DFT results

Crystal  Space group  Case  Functional  Remark  Result
cubic Co3CaB  Pm-3m, No. 221  -  DFT-r2SCAN  doubtful: the cell's symmetry or starting geometry may have kept it from a lower structure  ρ 5.807 g cm⁻³; average nearest-neighbor distance 2.178 Å; lattice parameter a 4.023 Å; avg. 1NN shell distance (Co site) 2.012 Å
Nb2GaC MAX phase  P63/mmc  +2.4% biaxial strain in the (11-20) plane  DFT-r2SCAN  -  ε_⊥ (normal to the (11-20) plane) -1.658 %
Sc6CuAuIn4  I4/mmm  -  SG4  -  formation enthalpy -0.5 eV/atom
Li2GaScO4  P2/m  -  DFT-HSE06  -  Debye temperature Θ_D from the average sound velocity 649.9 K